First-principles data

| Crystal | Space group | Method | Remark | Result |
|---|---|---|---|---|
| BiKO6Zr2 | P4mm | HSE | doubtful | hole effective mass (harmonic mean over directions) 0.765 m₀ |
| BGaP2 | P3m1 | DFT-LDA | - | hole effective mass (harmonic mean over directions) 0.313 m₀ |
| Ba2HfO4 | Pbam | GGA-PBEsol | - | hole effective mass (harmonic mean over directions) 1.343 m₀; Voigt–Reuss–Hill shear modulus 44.33 GPa; VRH-averaged elastic modulus E 116.9 GPa; VRH Poisson's ratio 0.319; longitudinal wave speed cL in a polycrystal 4.720 km s⁻¹ |
| Hf3SSe5 | P31m | MS1 | - | hole effective mass (harmonic mean over directions) 0.289 m₀ |
| HfMgO3 | Cmcm | mBEEF | - | hole effective mass (harmonic mean over directions) 0.898 m₀ |
| AlCd2LiO4 | I-42m | r²SCAN | doubtful | hole effective mass (harmonic mean over directions) 2.984 m₀ |
| K2H6SiO6 | R-3 | TASK | doubtful | hole effective mass (harmonic mean over directions) 6.590 m₀ |
| K2TlInO4 | P2/m | GGA-PBEsol | doubtful | hole effective mass (harmonic mean over directions) 1.333 m₀ |
| LaNaOSe | P4/nmm | MS1 | doubtful | hole effective mass (harmonic mean over directions) 0.741 m₀ |
| Br6Cs2Pu | P-3m1 | GGA-PBEsol | doubtful: the gap is so narrow that the bands may be inverted | hole effective mass (harmonic mean over directions) 3.475 m₀ |
| ZrSi2O6 | P-31m | OFR2 | - | hole effective mass (harmonic mean over directions) 1.686 m₀ |
| BeCuAgSiS4 | I-4 | DFT-LDA | - | hole effective mass (harmonic mean over directions) 0.474 m₀; formation energy referenced to the I-42m phases of BeCu2SiS4 and BeAg2SiS4 16.88 meV atom⁻¹ |